Calculated properties

- V_O–N complex near the a-HfO2/a-Al2O3 interface, 0.1 Å from interface 1 on the amorphous Al2O3 side: DFT-HSE06 (remark: one site in one model; the defect moves or rebonds away from this site; a lower structure may be missing; includes a wider rearrangement of the stack; not checked against measurements) Eb(N) at constant q = +2 (vs. free N atom, Eb > 0 means bound) 1.64 eV, energy gain on capture of a free N atom (positive if bound), Fermi level at the centre of the a-HfO2 gap 2.90 eV
- O vacancy–N complex near the amorphous Al2O3/bixbyite In2O3(001) interface, 1.2 Å from interface 1 on the amorphous Al2O3 side: DFT-r2SCAN (remark: one site in one model; a lower structure may be missing; the passivant doesn't stay bonded at the defect; includes a wider rearrangement of the stack; not checked against measurements) binding energy relative to an isolated N atom (positive when bound) with the Fermi level at the valence band maximum of bixbyite In2O3 3.92 eV
- V_O–N complex near the a-Hf0.5Zr0.5O2/a-SiO2 interface, 1.2 Å from interface 1 on the amorphous Hf0.5Zr0.5O2 side: HISS (remark: one site in one model; a nearby site is lower; a lower state of another sort isn't counted; a lower structure may be missing; the passivant doesn't stay bonded at the defect; includes a wider rearrangement of the stack; an unsure charge correction; not checked against measurements) dissociation energy for release of a free N atom, EF = E_VBM of a-Hf0.5Zr0.5O2 10.44 eV